Simulation summary

| Formula | Case | Theory | Remark | Indium-115 quadrupolar coupling C_Q [MHz] |
|---|---|---|---|---|
| amorphous indium gallium oxide with an atomic In:Ga ratio of 3:1 | In atom (bonded to 6 O; 2.72 Å from the defect) at an O vacancy (charge +2; the missing O was bonded to 3 In and 1 Ga; nearest metals In at 2.1 Å, Ga at 2.4 Å, In at 2.5 Å, In at 2.7 Å and Ga at 3.3 Å) | HSE06 on r²SCAN geometries | such values missed their lab check, which had only other elements; a learned potential made the glass | -168 |
| amorphous oxide with a metal composition of In:Ga:Zn = 3:2:1 | In atom (bonded to 5 O; 3.52 Å from the defect) at interstitial H (charge +1; as a hydroxyl; nearest metals In at 2.5 Å, In at 2.5 Å, In at 2.6 Å, In at 3.1 Å and Ga at 3.3 Å) | LAK on r²SCAN geometries | such values missed their lab check, which had only other elements; a learned potential made the glass | -285 |
| amorphous indium zinc oxide with an atomic In:Zn ratio of 2:1 | In atom (bonded to 5 O and 1 H; to 5 O without the defect; 2.02 Å from the defect) at interstitial H (charge -1; as H on metal; nearest metals In at 1.9 Å, In at 2.0 Å, Zn at 2.9 Å, In at 3.1 Å and In at 3.1 Å) | HSE06 on r²SCAN geometries | such values missed their lab check, which had only other elements; a learned potential made the glass; usually not the lowest form at this charge | 109 |
| amorphous In-Ga-Zn oxide (In:Ga:Zn = 3:1:1) | In atom (bonded to 4 O at 2.05 to 2.10 Å), defect-free, quenched sample 5 | HSE06 on r²SCAN geometries | such values missed their lab check, which had only other elements; a learned potential made the glass | 239 |